{"formula": "adsorbate-free Ta(110)", "case": "surface Ta atom (bonded to H and 10 Ta, and to C and Si of the adsorbate; 0.2 Å above the adsorbate-free surface's top heavy atom; one of 2 alike) beside reacted SiMe3Cl (split into C3H9Si (on Ta) and Cl (on Ta)), coverage 0.81 × 10¹⁴ cm⁻²", "xc": "r²SCAN on r²SCAN+rVV10 geometries", "remark": "other products may be lower", "ground-state Bader charge of Ta [e]": 0.18, "Q_Bader of Ta (final state, incl. core-hole charge) [e]": -0.55}
{"formula": "distorted, bare (100) slab of cubic TaN", "case": "surface Ta atom (bonded to 5 N, and to Cl of the adsorbate; 0.6 Å below the adsorbate-free surface's top heavy atom; one of 3 alike) beside intact adsorbed SiHCl3, coverage 0.65 × 10¹⁴ cm⁻²", "xc": "r²SCAN on r²SCAN+rVV10 geometries", "remark": "the thin slab distorts; the surface is metastable, as it has a lower form; partly dissociated, with a bond stretched by over 18%; at best metastable, as a reacted form is lower", "ground-state Bader charge of Ta [e]": 1.91, "Q_Bader of Ta (final state, incl. core-hole charge) [e]": 1.42, "spread of the Ta 4f7/2 initial-state shifts across like atoms (highest minus lowest) [eV]": 0.21}
{"formula": "Ru (ruthenium)", "sg": "P6₃/mmc", "case": "(0001) cleavage through a layer of substitutional Ta on Ru sites, 7.9 Ta atoms/nm² (1 per 2 primitive in-plane cells), charge-neutral supercell, cleavage plane between atomic layers 2.13 Å apart, Ta in the crystal prior to cleavage", "xc": "DFT (r2SCAN)", "partial charge on tantalum from Bader analysis [e]": 1.16, "minimum Ta-Ru distance [Å]": 2.684, "length increase ΔL perpendicular to the sheet [Å]": 0.17}
{"formula": "V2N", "sg": "P-31m", "case": "added Ta atom, having taken the site of one V, which it pushed off", "xc": "DFT (r2SCAN)", "partial charge on tantalum from Bader analysis [e]": 0.93, "magnetic moment on the Ta atom [μB]": 0, "relaxation volume ΔV_rel [Å^3]": 17.7, "minimum Ta-N distance [Å]": 2.07}
{"formula": "wurtzite ZnO(101̄0) fluorinated to 11.9 F/nm²", "case": "Ta atom (in Cl4Ta; bonded to 4 Cl, and to O and F of the surface) of reacted TaCl5 (split into Cl4Ta (on F, O and Zn) and Cl (on Zn)), coverage 0.75 × 10¹⁴ cm⁻²", "xc": "r²SCAN on r²SCAN+rVV10 geometries", "remark": "the surface is metastable, as it has a lower form; other products may be lower", "ground-state Bader charge of Ta [e]": 2.70}
{"formula": "Si(100)-(2×1), with one F on each dimer atom", "case": "Ta atom (in C8H24N4Ta; bonded to 4 N, and to F of the surface) of reacted Ta(NMe2)5 (split into C8H24FN4Ta (with F from the slab, with no bond to the surface) and C2H6N (on Si)), coverage 0.85 per nm²", "xc": "r²SCAN on r²SCAN+rVV10 geometries", "remark": "other products may be lower", "ground-state Bader charge of Ta [e]": 2.62, "Q_Bader of Ta (final state, incl. core-hole charge) [e]": 2.35, "adsorbate's uptake of Bader electrons in response to core ionisation (overstates the charge transfer)": 0.18}
{"formula": "monoclinic zirconia", "case": "Hᵢ-Ta_Zr pair, charge 0, atom: Ta with 1 H at 1.75 Å and 7 O at 1.96 to 2.31 Å, part of the defect", "xc": "DFT (r2SCAN)", "ground-state Bader charge of Ta [e]": 2.77}
{"formula": "RuTi", "sg": "Pm3̄m", "case": "Ta_Ru defect", "xc": "DFT (r2SCAN)", "partial charge on tantalum from Bader analysis [e]": -0.44, "magnetic moment on the Ta atom [μB]": 0, "relaxation volume ΔV_rel [Å^3]": 4.6, "minimum Ta-Ti distance [Å]": 2.67, "minimum Ta-Ru distance [Å]": 3.10}